Computed values

Q: What does r2SCAN meta-GGA give for Sc₆C₂NS₃ (C2/m, #12)?
A: The distance between the nearest scandium and carbon atoms is 2.32 Å, the distance between the nearest scandium and nitrogen atoms is 2.32 Å and the distance between the nearest scandium and sulfur atoms is 2.62 Å.

Task: estimate the r2SCAN+rVV10 result for BaZnSe₂ (Pnma, #62).
Answer: main component V_zz of the EFG tensor at Ba -3.55 ×10²¹ V/m², η_Q(Ba) 0.75, magnitude of e²qQ/h at the Ba site 20.3 MHz, highest NQR transition frequency for Ba 11.0 MHz, main component V_zz of the EFG tensor at Zn -5.49 ×10²¹ V/m² and η_Q(Zn) 0.06

Task: estimate the r2SCAN meta-GGA result for ordered La₅Sn₁.₅Ge₁.₅ (P6̄2m, #189).
Answer: DOS at the Fermi level (SOC included) 0.68 per eV per atom

Q: What does r2SCAN+rVV10 give for Y₂MgSe (R3̄m, #166)?
A: The colour parameter L* is 75, the colour parameter a* is 1, the CIE b* is 2 and the chroma C* is 2.

Q: What does r2SCAN meta-GGA give for Pd6PtAu5 (Immm)?
A: The unscreened free-carrier plasma energy ħω_p is 4.60 eV, the minimum unscreened plasma energy over polarizations is 4.36 eV, the localized surface plasmon resonance quality factor −ε_1/ε_2 at 633 nm is 0.60, the solar absorptance of an opaque sample is 31 %, the T_vis of a 10 nm film is 27 % and the energy width ΔE of the hyperbolic window is 0.00 eV.

Q: What does r2SCAN meta-GGA give for HfTiMn (Imma, #74)?
A: The unscreened free-carrier plasma energy ħω_p is 2.42 eV, the minimum unscreened plasma energy over polarizations is 2.13 eV, the lowest plasmon frequency is 8.10 eV, the solar absorptance of an opaque sample is 42 %, the T_vis of a 10 nm film is 19 % and the energy width ΔE of the hyperbolic window is 0.00 eV.

Task: estimate the r2SCAN meta-GGA result for the Mössbauer hyperfine parameters of 193Ir in RuIr₃Si₂ (Pmc2₁, #26).
Answer: average Mössbauer isomer shift (IS) referenced to iridium metal -0.60 mm/s

Q: What does r2SCAN+rVV10 give for C8H18Cl4N2O4Pt (P21/c)?
A: The mean atoms-in-molecules (AIM) basin volume for N is 9.8 Å3, the mean atoms-in-molecules (AIM) basin volume for H is 4.3 Å3, the mean atoms-in-molecules (AIM) basin volume for Pt is 20.9 Å3, the mean atoms-in-molecules (AIM) basin volume for C is 7.0 Å3, the mean atoms-in-molecules (AIM) basin volume for O is 16.5 Å3 and the mean atoms-in-molecules (AIM) basin volume for Cl is 28.3 Å3.

Task: estimate the r2SCAN+rVV10 shifted to the HSE06 gap result for ordered Sr₀.₇₅Ca₀.₂₅Te (Cmmm, #65).
Answer: calculated absorption onset energy minus bandgap 0.81 eV, energy at which direct absorption first reaches 10 per micrometre 3.34 eV, coefficient of direct absorption for 589 nm light 0.00 per μm and theoretical maximum power conversion efficiency of a 0.5 μm thick solar cell from direct absorption 2.2 %

Task: estimate the r2SCAN+rVV10 result for Ag₃NbTe₂S₂ (Cmm2, #35).
Answer: C44 7.5 GPa, C55 6.1 GPa and C66 19.6 GPa

Q: What does r2SCAN meta-GGA give for LaEr₃S₆ (P2₁/m, #11) (remark: 4f levels left out)?
A: The pressure coefficient of the band gap dE_g/dP is -37.0 meV/GPa, the calculated volume deformation potential of the band gap a_V is 2.89 eV, the calculated derivative of the smallest direct gap with respect to ln V is 2.89 eV and the K is 78.2 GPa.

Q: What does r2SCAN shifted to the HSE06 gap give for Cs3RbMg2Pb2 (Pm)?
A: The principal refractive index at 589 nm (axis inclined 53° to c) is 2.60, the refractive index n along [010] at λ = 589 nm is 2.57 and the index of refraction at 37° to the a-axis for a wavelength of 589 nm is 2.15.